rev-vdW-DF2 run on cubic AgZnSn (space group No. 216) finished: energy of formation = 0.07 eV/atom
HISS run on trigonal Fe2Al3 (space group No. 164) finished: density of states within about 0.4 eV of the Fermi level = 0.202 states/eV per atom, largest spin moment on one atom = 2.808 μB
r²SCAN run on tetragonal NbMoPd (space group No. 129), -2% (001) biaxial strain finished: strain normal to the (001) plane = 2.452 %
r²SCAN run on SrAgRhH6 (space group F-43m), on the lattice of CaAgRhH6 (remark: without LO-TO splitting) finished: top optical phonon = 1958 cm-1